r2SCAN+rVV10 run on BiGeRuO₇ in P2₁, #4 finished: average volume per atom = 13.8 Å³/atom
HSE06+D3 run on Sr3Co2O5Br2 in Cmce finished: average volume per atom = 15.9 Å³/atom
r2SCAN+rVV10 run on YGeF₇ in Pmmn, #59 finished: average volume per atom = 11.7 Å³/atom
r²SCAN run on CaScCCl in P63mc finished: average volume per atom = 19.7 Å³/atom